DFT results

Q: What does PBEsol give for ordered Cd0.8Zn0.2S0.8Te0.2 (I-4m2)?
A: The compression modulus is 59 GPa.

Task: estimate the MACE-MPA-0 (machine-learned potential) result for IrNiCu2Ag3 (Cm).
Answer: compression modulus 124 GPa

Q: What does PBEsol give for BeZn2CdSeTe3 (Cm)?
A: The compression modulus is 51 GPa.

Task: estimate the r2SCAN result for Au4In4SnBi3 (Pm).
Answer: compression modulus 49 GPa

Task: estimate the MACE-MPA-0 (machine-learned potential) result for W2RuIr4Cu (P3m1).
Answer: compression modulus 307 GPa

Q: What does MACE-MPA-0 (machine-learned potential) give for ordered MgSi0.5Ge0.5O3 (Cm) (remark: doubtful: it relaxed to a cell whose proportions differ from the given one's by over 8%)?
A: The compression modulus is 69 GPa.

Task: estimate the PBEsol result for LaAuZn2Si (Imm2).
Answer: compression modulus 102 GPa

Q: What does MACE-MPA-0 (machine-learned potential) give for ordered Ga0.6Al0.4As0.4Sb0.6 (I-4m2)?
A: The compression modulus is 54 GPa.

Task: estimate the PET-MAD-S 1.6 (machine-learned potential) result for Ba8Mg (I4/mmm).
Answer: compression modulus 10 GPa

Task: estimate the PBEsol result for Ti4VN4 (I4/m).
Answer: compression modulus 256 GPa

Task: estimate the SevenNet-l3i5 (machine-learned potential) result for AlSiS3 (P-31m).
Answer: compression modulus 61 GPa

Task: estimate the HSE06 result for Rb3SF (Pm-3m).
Answer: compression modulus 22 GPa